When the initial uptake of MoOF4 after the inhibitor aniline (100 Pa; a full layer wherever it stays) on clean Mo(110) vs. amorphous SiO<sub>2</sub> with 4.1 OH/nm² (precursor at 10 Pa) is calculated with transition-state theory on r²SCAN+rVV10 (no better than guessing on published processes) (remark: this method missed its lab check on sticking probabilities; first steps on ideal surfaces, not a film's selectivity; one patch of a glass that a learned potential made; the slab has a lower form; this approach missed its lab check on selectivity), the decadic logarithm of the uptake rate ratio r(Mo(110))/r(SiO<sub>2</sub>) at 250 °C is 0.0.